Computed values

Q: What does r2SCAN give for Ir₂Hg₅ (C2/m)?
A: The DOS near EF (about ±0.2 eV) is 0.551 states/eV per atom.

Task: estimate the PBEsol on HSE06 bands + SOC result for Y₂ScInN₄ (Cmmm) (at 2.5 gigapascals).
Answer: electron mobility averaged over all directions at 300 K 279.0 cm² V⁻¹ s⁻¹

Q: What does MN12-SX give for AlBiSe (P2₁/m)?
A: The calculated energy gap is 1.0 eV.

Q: What does PBEsol give for ZnV₂O₆ (Amm2) ((001) biaxial strain, ε = -1%)?
A: The energy relative to the unstrained structure is 1.455 meV per atom and the ⟨σ∥⟩ (tension positive) is -1.575 GPa.